[r²SCAN+rVV10] uncovered monoclinic HfO2 (-111), ligand transfer O* + TiF4 → O-TiF3* + F*, which hands F to a top Hf atom (originally bonded to 6 O), surface unit cell of 1.31 nm² (remark: not checked against measurements; a higher saddle may lie on the way; the barrier may be largely the molecule's release from another site): activation barrier relative to the adsorbed state = 0.35 eV, ETS − E_separated reactants = -2.76 eV, Ea,rev = 0.12 eV, overall barrier (largest rise from any state to a later one) = 0.35 eV
[r²SCAN+rVV10] amorphous SiO2 with 4.1 OH per nm², carrying the product of O-H* + Ru(tmm)(CO)3 → O-Ru(CO)3(tmm·H)*, reaction Ru(CO)3(tmm·H)* + H2 → RuH(CO)3(tmm·H)* + H* (with that H on an atom that held the fragment), 1.45 nm² cell (remark: not checked against measurements; one patch of a glass that a learned potential made; the slab has a lower form): activation energy from the adsorbed state = 1.31 eV, energy of the transition state with respect to the separated reactants = 1.22 eV
[r²SCAN+rVV10] (2×1)-reconstructed Si0.5Ge0.5(100) surface with each dimer atom terminated by one hydrogen atom, etch step (*Ge)(*GeH)(*Si)SiH + H2O(g) → (*GeH)(*Si)SiH(OH) + *GeH (H2O breaking the Si-Ge back bond), silicon atom with starting bonds of 1.49 Å to hydrogen, 2.36 Å to silicon and 2.40 and 2.45 Å to germanium, losing the 2.40 Å bond, 1.22 nm² simulation cell (remark: this method missed its lab check on barriers; one random arrangement of the alloy): activation barrier relative to the adsorbed reactants = 1.41 eV, energy of the transition state with respect to the infinitely separated reactants = 1.15 eV, activation energy of the reverse reaction = 1.09 eV, overall energy barrier (largest rise from any state to a later one) = 1.41 eV
[HSE06-D3(BJ)//r²SCAN+rVV10] m-ZrO2(-111) hydroxylated with 4.5 bridging OH nm⁻², reaction O-H* + Ru(PhEt)(Et-chd) → O-Ru(PhEt)(Et-chd·H)* (Ru(PhEt)(Et-chd) = (1-ethyl-1,4-cyclohexadiene)(ethylbenzene)ruthenium), 1.33 nm² surface unit cell (remark: r2SCAN+rVV10 missed its lab check on barriers; a lower path may exist): activation energy from the adsorbed state = 1.47 eV, energy of the transition state with respect to the separated reactants = 0.12 eV
[HSE06-D3(BJ)//r²SCAN+rVV10 with a CCSD(T) cluster correction] β-Si3N4(0001) slab capped with 6.0 OH/nm² and 6.0 NH/nm², etch step (*N)2(*NH)Si(OH) + HCl(g) → (*N)(*NH)SiCl(OH) + *NH (HCl breaking the Si-N back bond (to *N)), 1.50 nm² supercell (remark: r2SCAN+rVV10 missed its lab check on barriers; the surface is metastable, as it has a lower form): activation barrier relative to the adsorbed reactants = 3.17 eV, energy of the transition state with respect to the infinitely separated reactants = 2.85 eV, reverse barrier height (from an intermediate state) = 2.51 eV
[r²SCAN+rVV10] dimerized Ge(100)-(2×1) with one terminal Ge-F bond per dimer atom, etch step (*Ge)2(*GeF)GeF + HF(g) → (*Ge)(*GeF)GeF2 + *GeH (HF breaking the Ge-Ge back bond), 1.28 nm² supercell (remark: this method missed its lab check on barriers): activation barrier relative to the adsorbed reactants = 1.68 eV, energy of the transition state with respect to the infinitely separated reactants = 1.09 eV, activation energy of the reverse reaction = 0.98 eV
[rev-vdW-DF2//r²SCAN+rVV10] bare (0001) face of ruthenium, reaction C6H17N2Si* + NH3 → SiMe2(NMe2)2 + NH2* at a full inhibitor layer of bis(dimethylamino)dimethylsilane (bound by SiMe2(NMe2)2 → SiC6H17N2* + ½ H2; 1.9 per nm²), 1.57 nm² surface unit cell (remark: r2SCAN+rVV10 missed its lab check on layers' densities and losses; the reference surface relaxed to a lower form): activation energy from the adsorbed state = 1.14 eV, energy of the transition state with respect to the separated reactants = 0.70 eV, ΔE_rxn (separated reactants → adsorbed products) = -0.29 eV, reaction energy including product desorption, relative to the separated reactants = 0.56 eV, desorption energy of the gaseous by-product = 0.85 eV
[r²SCAN+rVV10] otherwise H-terminated 4H-SiC(11-20), reaction SiCl4(g) → SiCl3* + Cl* (dissociative adsorption; SiCl3 goes to the C atom and Cl to the Si atom) at two bonded surface atoms (bare Si and bare C), surface cell area 1.07 nm² (remark: this method missed its lab check on barriers): activation barrier relative to the adsorbed state = 0.47 eV, ETS − E(separated reactants) = 0.00 eV, reverse reaction barrier = 1.53 eV, overall energy barrier (largest rise from any state to a later one) = 0.47 eV
[r²SCAN+rVV10] mono-F-terminated Si(111), one F per top-layer Si, etch step ClF(g) → Cl (on the site's own Si) + F (on the site's own Si), with the surface's Si-Si (the named bond) and Si-F parted (the first reaction of ClF near the Si-Si back bond of (*Si)3SiF), surface unit cell of 1.15 nm² (remark: this method missed its lab check on barriers; another bond may react more easily): activation barrier relative to the adsorbed state = 0.47 eV, ETS − E_separated reactants = 0.29 eV, Ea,rev = 4.30 eV, overall barrier (largest rise from any state to a later one) = 0.47 eV
[rev-vdW-DF2 on r²SCAN+rVV10 geometries] non-crystalline SiCN hydrogenated to 39 at.% H (cell formula Si36N22C28H54), reaction Si-N + HBr → Si-Br + H-N of one molecule with one Si-N bond, local environment of one typical 1.76 Å bond: 1 H, 1 N and 2 C around the attacked Si, 3 Si around the departing N, with angles of 106° and 117° to the bond at the latter (remark: barely checked against measurements; the glass is a bond-switching model; probably about 0.2 eV too low, to judge by coupled cluster on molecules; the highest of 2 saddles; next to no barrier is left with zero-point energy): barrier height from the molecule's lowest-energy configuration adjacent to the bond = 0.01 eV
[r²SCAN+rVV10] otherwise clean InP(001)-2×4 with mixed dimers, reaction C2H5* → H* + C2H4(g) (β-hydride elimination; the group's β H atom goes to a surface P atom that is bonded to its site) at the two atoms of one dimer (In-C2H5 and bare P), 2.77 nm² cell (remark: not checked against measurements): activation barrier = 0.96 eV, energy barrier of the reverse surface reaction, from adsorbed products = 0.35 eV
[rev-vdW-DF2//r²SCAN+rVV10] amorphous Si2N2O functionalized with NH2 at 1.7/nm², OH at 3.4/nm² and NH at 3.4/nm², reaction N-H* + AsH3 → N-AsH2* + H2, 1.18 nm² surface unit cell (remark: r2SCAN+rVV10 missed its lab check on barriers; its edge-sharing tetrahedra may be unusually reactive; one patch of a glass that a learned potential made; the slab has a lower form): activation energy from the adsorbed state = 2.03 eV, energy of the transition state with respect to the separated reactants = 1.77 eV
[HSE06-D3(BJ)//r²SCAN+rVV10] a-TiO2 (4.1 OH/nm²), reaction C3H9Si* + H2 → C3H10Si + H* at a full inhibitor layer of (dimethylamino)trimethylsilane (bound by SiMe3(NMe2) + H* → SiC3H9* + C2H7N; 3.4 per nm²), 1.46 nm² surface unit cell (remark: r2SCAN+rVV10 missed its lab check on layers' densities and losses; one patch of a glass that a learned potential made): activation energy from the adsorbed state = 2.21 eV, energy of the transition state with respect to the separated reactants = 2.11 eV, ΔE_rxn (separated reactants → adsorbed products) = 0.63 eV, reaction energy including product desorption, relative to the separated reactants = 1.11 eV, desorption energy of the gaseous by-product = 0.48 eV
[ωB97M-V//r²SCAN+rVV10] H-covered AlN(0001), reaction GaCH3(g) + H* → GaH(CH3)* (insertion in a surface bond) at a surface Al atom, H on three top atoms in four, 1.00 nm² cell (remark: not checked against measurements; the saddle may be that of another motion): activation barrier relative to the adsorbed state = 1.58 eV, ETS − E(separated reactants) = -1.07 eV
[RPBE//r²SCAN+rVV10] bare Ir(111), reaction HfCl4 → HfCl3* + Cl*, 1.02 nm² cell (remark: r2SCAN+rVV10 missed its lab check on barriers): activation energy from the adsorbed state = 0.30 eV, energy of the transition state with respect to the separated reactants = 0.39 eV
[rev-vdW-DF2//r²SCAN+rVV10] clean a-InGaZnO4 slab, reaction H2O → OH* + H* (dissociative adsorption), 1.16 nm² surface cell (remark: r2SCAN+rVV10 missed its lab check on barriers; one patch of a glass that a learned potential made): energy barrier relative to the adsorbed reactants = 0.07 eV, barrier height measured from the separated reactants = -1.21 eV, reverse barrier height = 0.05 eV